First-principles data

Cu2InGaO4 in P-6m2, m/n superlattice, m = 2, n = 2 by MACE-MPA-0 (machine-learned potential) → bulk modulus 129 GPa
TaW3 in R-3m by r2SCAN → volume 16.3 Å³ per atom